Compound	Space group	Method	γ (r2SCAN) [mJ/(mol K²)]
zirconium diarsenide	Pnma	r2SCAN with the coupling to phonons	0.94